Simulation summary

We ran SevenNet-0 (machine-learned potential) on N replacing O (NO) (next to 1 Hf, 2 La and 1 Sr) in HfLa<sub>2</sub>SrO<sub>6</sub> [R3] (1 out of 18) and found that its substitution energy is 5.0 eV.
We ran MACE-MPA-0 (machine-learned potential) on Zr replacing Ti (ZrTi) (13-fold site) in CoRh<sub>3</sub>Ti<sub>4</sub> [P4/mmm] (1 out of 16) and found that its substitution energy is 0.3 eV.
When O replacing C (O<sub>C</sub>) in AlV<sub>2</sub>C MAX phase [P6<sub>3</sub>/mmc] (1 out of 8) is calculated with DFT (PBEsol), the substitution energy is -2.0 eV.
When Ti substituting for In (6-fold site) in Pd2In3 [P-3m1] (1 in 18) is calculated with DFT (PBEsol), the substitution energy is 0.4 eV.
When Ag replacing Mg (AgMg) in MnMgP [P4/nmm] (1 out of 8) is calculated with DFT-LDA (remark: doubtful: it includes the strain energy of another functional's geometry), the substitution energy is 0.8 eV.
When F replacing C (FC) (next to 2 Hf, 1 Mo and 3 Zr) in MoZr<sub>2</sub>HfC<sub>4</sub> [P-1] (1 out of 16) is calculated with HSE06 hybrid DFT, the substitution energy is -3.2 eV.
When P replacing Se (PSe) (site 5 of 5) in SnGe<sub>5</sub>SSe<sub>5</sub> [Pm] (1 out of 10) is calculated with DFT (PBEsol), the substitution energy is 0.7 eV.
When Br substituting for Te (site 1 of 2) in Pb5SSe2Te2 [Fmm2] (1 in 6) is calculated with DFT-LDA (remark: doubtful), the substitution energy is -0.7 eV.
We ran SCAN+rVV10 on Sb substituting for Se in CrSeI [P21/m] (1 in 8) and found that its substitution energy is 2.5 eV.
When Zn replacing Sn (ZnSn) (site 3 of 3) in Sn<sub>6</sub>InAu<sub>5</sub> [P-3m1] (1 out of 18) is calculated with HSE06 hybrid DFT (remark: doubtful: it includes the strain energy of another functional's geometry), the substitution energy is 0.2 eV.
When Al replacing Ta (AlTa) in rhombohedral TaBiBa<sub>2</sub>O<sub>6</sub> (1 out of 4) is calculated with SOGGA (remark: doubtful: it includes the strain energy of another functional's geometry), the substitution energy is 3.7 eV.
When C replacing As (CAs) in Al<sub>4</sub>N<sub>2</sub>PAs [P3m1] (1 out of 4) is calculated with HSE06 hybrid DFT (remark: doubtful: it includes the strain energy of another functional's geometry), the substitution energy is -0.2 eV.
When Mg replacing Mn (MgMn) in AlCo<sub>4</sub>Mn<sub>2</sub>Ge [R-3m] (1 out of 8) is calculated with DFT (PBEsol), the substitution energy is 0.6 eV.
We ran SOGGA on Pt replacing Ni (PtNi) in beta1-Ni<sub>3</sub>Si (1 out of 24) (remark: doubtful: it includes the strain energy of another functional's geometry) and found that its substitution energy is 0.2 eV.
When Ge replacing In (GeIn) (next to 1 As and 3 Sb) in ordered In<sub>0.75</sub>Al<sub>0.25</sub>As<sub>0.5</sub>Sb<sub>0.5</sub> [R3m] (1 out of 12) is calculated with DFT (PBEsol) (remark: doubtful), the substitution energy is 0.6 eV.
We ran PET-MAD-S 1.6 (machine-learned potential) on Hg replacing Cd (HgCd) (site 5 of 6) in Cd<sub>6</sub>SSe<sub>2</sub>Te<sub>3</sub> [Cm] (1 out of 18) and found that its substitution energy is 1.1 eV.